crystal	symmetry	system	theory	remark	result
Ag atom dissolved interstitially in amorphous Na₂Si₂O₅	-	energetically preferred site of each cell, arithmetic mean over cells	r²SCAN+rVV10 on r²SCAN geometries	not checked against measurements; a learned potential made the glass; inside a band	ε(2+/+) − Ev -0.26 eV
wurtzite GaN	P6₃mc	Ge incorporated on the N sublattice (Ge_N), total spin moment of 3 μB in the +2 charge state and 2 μB in the +1 charge state, with a metastable structure in the +1 charge state	DD-r²SCAN	-	ε(2+/+) − Ev 1.04 eV; Ec − ε(2+/+) 2.65 eV
α-As₂Te₃	-	Zn incorporated on the As sublattice (Zn_As), 4i site, CN = 6 (Te), mean d = 2.88 Å	r²SCAN+rVV10 with HSE06 band edges	spin-orbit coupling matters here, and is left out; a charge may not be stable; this method missed its lab check	ε(+/−) − Ev 0.01 eV; Ec − ε(+/−) 0.75 eV
ferroelectric orthorhombic HfO₂	-	C–vacancy defect pair (C_O–V_O), most stable geometry for each charge state	DD-r²SCAN	its two charges lie on unlike sites or axes; not checked against measurements	ε(0/2−) − Ev 4.96 eV; dε(0/-2)/dP, referenced to the VBM 5 meV/GPa; pressure coefficient of the depth of the (0/-2) charge transition level below the conduction band edge 7 meV/GPa
interstitial sulfur atom inside an isolated WS₂ monolayer (2H polytype) with both in-plane lattice constants expanded by 2%	-	-	rev-vdW-DF2	the same atoms are lower as another defect; one charge is never the lowest in HSE06 (negative U); such values missed their lab check	ε(0/−) − Ev 2.00 eV; Ec − ε(0/−) -0.55 eV; ε(0/-1) − E_vac -3.86 eV
rhombohedral TiBaO₃	-	Cu incorporated on the Ba sublattice (Cu_Ba)	G0W0 from r²SCAN + r²SCAN relaxation energies	less sure for a partly filled d or f shell; the host's gap is unsure; a doubtful quasiparticle; not converged with the cell's size; not checked against measurements	ε(0/−) − Ev 3.17 eV
cubic In₂O₃	-	Cr incorporated on the In sublattice (Cr_In), most stable geometry for each charge state	DD-r²SCAN	not checked against measurements	ε(2+/+) − Ev 0.70 eV; dε(+2/+1)/dP, referenced to the VBM -19 meV/GPa; pressure coefficient of the depth of the (+2/+1) charge transition level below the conduction band edge 54 meV/GPa
B-Ta₂O₅	-	Ge incorporated on the Ta sublattice (Ge_Ta)	G0W0 from r²SCAN + r²SCAN relaxation energies	the carriers may be the host's own; a charge may not be stable; the host's gap is unsure; the carriers probably lie mostly on the host's atoms; not converged with the cell's size; not checked against measurements	ε(+/0) − Ev 0.87 eV
monoclinic ZrO₂	P2₁/c	Mg–vacancy defect pair (Mg_Zr–V_O), most stable geometry for each charge state	r2SCAN meta-GGA	its two charges lie on unlike sites or axes; one charge would lose its carrier to a band; not checked against measurements	ε(−/2−) − Ev 4.16 eV; dε(-1/-2)/dP, referenced to the VBM 3 meV/GPa; pressure coefficient of the depth of the (-1/-2) charge transition level below the conduction band edge -3 meV/GPa
sapphire (Al₂O₃)	-	Ta incorporated on the Al sublattice (Ta_Al), most stable geometry for each charge state	DD-r²SCAN	not checked against measurements	ε(2+/+) − Ev 5.33 eV; dε(+2/+1)/dP, referenced to the VBM -1 meV/GPa; pressure coefficient of the depth of the (+2/+1) charge transition level below the conduction band edge 51 meV/GPa
ZnTe	F-43m	Ta on Zn's site	HSE06 hybrid DFT	spin-orbit coupling matters here, and is left out; less sure for a partly filled d or f shell	ε(+/0) − Ev 1.63 eV; Ec − ε(+/0) 0.69 eV; ε(0/−) − Ev 2.03 eV; Ec − ε(0/−) 0.30 eV
FeSi-type RuSi	P2₁3	P incorporated on the Si sublattice (P_Si)	HSE06 hybrid DFT	an unsure finite-size correction; spin-orbit coupling matters here, and is left out; a less sure level; this method missed its lab check	ε(+/0) − Ev 0.51 eV; Ec − ε(+/0) 0.24 eV